Calculations on the 180° domain boundary on (10-10) in wurtzite MgSe (zigzag 180° wall with IDB* atomic structure, -3% biaxial strain ⊥ P_s) with r2SCAN+rVV10 yield an avg. Mg bond length, mid-domain of 2.540 Å, a d_mean(Mg) at the domain wall of 2.532 Å and a mean magnesium bond length at the transition state of the moving domain wall of 2.514 Å.